{"compound": "TiSnSe4", "space_group": "P2/m", "system": "P substituting for Se (next to 1 Sn and 2 Ti), 1 in 16", "method": "r2SCAN", "density of states within about 0.4 eV of the Fermi energy [states/eV per atom]": 0.223}
{"compound": "zinc-blende boron antimonide", "method": "LDA", "atomic volume [Å^3/atom]": 17.5}
{"compound": "B2 N1 P1", "space_group": "P3m1", "method": "PBEsol", "formation energy per atom [eV/atom]": -0.34}
{"compound": "NiS", "system": "(001) film, about 14 Å thick", "method": "PBEsol", "density of states within about 0.2 eV of the Fermi energy [states/eV per atom]": 0.793}
{"compound": "Cd3Zn3TeS2Se3", "space_group": "P31m", "system": "(10-10) surface, 18.9 Å film", "method": "PBE", "E_vac − E_CBM [eV]": 4.33}
{"compound": "Ag2 Ba2 C1 S1", "space_group": "P-6m2", "system": "Li_i[0] defect, 24-atom cell, chemical potentials of the pure elements", "method": "MACE-MPA-0 (machine-learned potential)", "formation energy [eV]": 0.91}
{"compound": "rock-salt PbSe", "space_group": "Fm-3m", "system": "(110) surface, 4.4 Å film", "method": "HSE06@PBE", "IP [eV]": 5.13}
{"compound": "Ti2Si3Ge", "space_group": "C2", "system": "(100) surface, 6.4 Å film", "method": "PBE", "surface energy [J/m²]": 1.72}